First-principles data

| Crystal | Symmetry | System | Theory | Result |
|---|---|---|---|---|
| HfNb2TiSi4 | R3m | - | DFT (PBEsol) | average DOS within approximately ±0.4 eV of the Fermi level 0.547 states/eV per atom |
| Ti3Ta3Ru4Cu2 | P-3m1 | - | PW91 | average DOS within approximately ±0.4 eV of the Fermi level 0.616 states/eV per atom |
| BaSrNb2O6 | P4/mmm | neutral Sr interstitial, 30-atom cell | DFT (PBE) | average DOS within approximately ±0.4 eV of the Fermi level 0.268 states/eV per atom |
| C2TaZr | R-3m | - | DFT (PBE) | average DOS within approximately ±0.4 eV of the Fermi level 0.280 states/eV per atom |
| LaFe4P12 | Im-3 | neutral P vacancy, 34-atom cell | revTPSS | average DOS within approximately ±0.4 eV of the Fermi level 0.225 states/eV per atom |
| Co2PdPt | Cmmm | - | revTPSS | average DOS within approximately ±0.4 eV of the Fermi level 1.076 states/eV per atom; degree of spin polarisation around EF -66.44 %; largest atomic spin magnetic moment 1.976 μ_B |
| PbS2Ta | P63/mmc | - | DFT (PBE) | average DOS within approximately ±0.4 eV of the Fermi level 0.323 states/eV per atom |
| ReS2TaTe2 | Imm2 | neutral V_S (next to 2 Re and 1 Ta), supercell size: 24 atoms | DFT (PBE) | average DOS within approximately ±0.4 eV of the Fermi level 0.556 states/eV per atom |
| Hf2SSe2Te | P3m1 | neutral Hf_i, biaxial ε∥ = +1.2%, (0001) plane in the ordered lattice's basis, cell size 24 atoms | DFT (PBE) | average DOS within approximately ±0.4 eV of the Fermi level 0.310 states/eV per atom |
| CoIr3Ga12 | Amm2 | - | revPBE | average DOS within approximately ±0.4 eV of the Fermi level 0.351 states/eV per atom; excess enthalpy over a mechanical mixture of P42/mnm IrGa3 and P42/mnm CoGa3 -3.898 meV atom⁻¹ |
| indium bismuthide | F-43m | Sn_In, 1 out of 16 | DFT (PBEsol) | average DOS within approximately ±0.4 eV of the Fermi level 0.172 states/eV per atom |
| ordered PtS0.75Se1.25 | P3m1 | P_S (site 1 of 3), 1 out of 9 | r2SCAN meta-GGA | average DOS within approximately ±0.4 eV of the Fermi level 0.142 states/eV per atom |